When orthorhombic Pd2Pt6Si (space group Immm) is calculated with DFT (PBEsol), the V/N is 14.6 Å³ per atom.

We ran MACE-MPA-0 (machine-learned potential) on orthorhombic Sn5GeSi6C4 (space group Fmm2) (remark: doubtful: it relaxed to a cell whose proportions differ from the given one's by over 8%) and found that its V/N is 18.8 Å³ per atom.

We ran DFT (PBEsol) on Ca2LaNbO6 (space group C2/m) and found that its V/N is 14.1 Å³ per atom.

We ran DFT (r2SCAN) on monoclinic ordered Sn0.5Si0.5 (space group Cm) and found that its V/N is 26.9 Å³ per atom.

We ran SevenNet-l3i5 (machine-learned potential) on monoclinic MgHgZn2Se4 (space group Cm) and found that its V/N is 26.3 Å³ per atom.

When orthorhombic GaB2N3 (space group Amm2) is calculated with r²SCAN+rVV10, the V/N is 10.1 Å³ per atom.

We ran DFT (PBEsol) on rhombohedral Ga2Al2NP3 (space group R3m) and found that its V/N is 17.6 Å³ per atom.

We ran DFT (r2SCAN) on TaNb2Mo3 (space group Cmm2) and found that its V/N is 16.7 Å³ per atom.

When orthorhombic Fe4Co3Ni (space group Pmmm) is calculated with MACE-MPA-0 (machine-learned potential), the V/N is 11.7 Å³ per atom.

We ran DFT (PBEsol) on tetragonal UFe4Sn2 (space group P42/mnm) (remark: doubtful) and found that its V/N is 16.0 Å³ per atom.

When orthorhombic MgPb2S3 (space group Immm) is calculated with DFT (r2SCAN), the V/N is 23.8 Å³ per atom.

We ran hybrid DFT (HSE06) on monoclinic AcLaTl2Te3Se (space group Pm) and found that its V/N is 38.3 Å³ per atom.

We ran DFT (PBEsol) on monoclinic Cs4RhO4 (space group C2/m) and found that its V/N is 23.7 Å³ per atom.

We ran PBE0+SOC on In2SiS (space group P-4m2) and found that its V/N is 27.1 Å³ per atom.

We ran DFT (r2SCAN) on NbW6Mo5 (space group Immm) and found that its V/N is 15.9 Å³ per atom.

We ran PET-OMat-S (machine-learned potential) on tetragonal CrRh6Pd (space group P4/mmm) and found that its V/N is 13.9 Å³ per atom.